DFT results

* otherwise Cl-passivated Si(001)-(2 × 1) surface, reaction Ga(CH3)3(g) → Ga(CH3)2* + CH3* (dissociative adsorption) at the two atoms of one dimer (bare Si and bare Si), lateral cell size 2.36 nm²: r²SCAN+rVV10 (remark: its k-points omit Γ, so the gap may be too wide) highest occupied orbital energy E_HOMO of the unreacted slab (vacuum level at zero) -6.06 eV, E_LUMO of the slab vs. vacuum (before the step) -4.90 eV
* anatase TiO2 (I41/amd), Al on Ti's site next to N on O's site, charge +1, spin 1/2, about Cs symmetry, nucleus: Ti with 6 O at 1.91 to 1.97 Å, 4.3 Å from the atom with the most spin, mean of 2 alike: DD-PBE0 on HSE06 geometries isotropic hyperfine parameter a for ⁴⁷Ti -1.00 MHz, A_dip(⁴⁷Ti) (A∥ = A_iso + 2A_dip) -0.13 MHz, CQ(⁴⁷Ti) 11.1 MHz, Voronoi spin population of the atom 0.001 electrons
* t-KNbO3(001) (space group P4mm) between Ru-terminated RuAl(001) electrodes in short circuit, 16 cation planes thick, NbO2 bottom and KO top terminations, RuAl electrodes in the CsCl structure coherently strained to the film, atomically sharp monodomain model: r²SCAN+rVV10 (remark: not checked against measurements; the electrode is strained by up to 5.8%; carriers spilled into the film in r2SCAN+rVV10, so barriers and fields reflect a pinned band edge, not the interface) top-electrode bias that makes the up and down polarization states degenerate, to first order -0.14 V
* In-Ga-Zn oxide (amorphous, 2:3:1 metal atomic ratio), Ga atom (bonded to 4 O; 3.28 Å from the defect) at an O vacancy (charge 0; the missing O was bonded to 1 In and 2 Ga; nearest metals Ga at 1.5 Å, In at 1.9 Å, Ga at 2.4 Å, Ga at 3.3 Å and Ga at 3.7 Å): r²SCAN (remark: such values missed their lab check; a learned potential made the glass) ⁷¹Ga C_Q 30.1 MHz, electric-field-gradient (EFG) asymmetry η 0.54
* molybdenum monocarbide (P-6m2), vacancy-mediated migration of beryllium, substitutional on the Mo site, paired with V_Mo: optB86b-vdW on r²SCAN geometries (remark: not checked against measurements; activation energies built on it missed their lab check) migration energy in the (001) plane 2.57 eV, upper-bound activation energy for migration in three dimensions 3.31 eV, highest transition-state energy among the impurity hops, referenced to the ground-state impurity–vacancy complex 0.30 eV
* In-Ga-Zn oxide (amorphous, 2:1:3 metal atomic ratio), Zn atom (bonded to 4 O at 1.93 to 2.08 Å), melt-quench model no. 7, without defects: r²SCAN with semicore states (remark: such values missed their lab check; a learned potential made the glass) zinc-67 quadrupolar coupling C_Q 26.6 MHz
* bare monoclinic-phase HfO2 (001) substrate, intact adsorbed N2O, at a coverage of 0.95/nm²: r²SCAN on r²SCAN+rVV10 geometries (remark: the surface is metastable, as it has a lower form) ΔE_vac relative to the adsorbate-free surface 0.25 eV
* near-interface O vacancy in a-SiO2/β-Ga2O3(-201), 2.9 Å into the β-Ga2O3 layer from interface 1, site with 4 gallium neighbours: HSE (remark: one site in one model; this method missed its lab check) isotropic part of the 69Ga hyperfine tensor at the atom with the largest spin, charge state +1 2059.2 MHz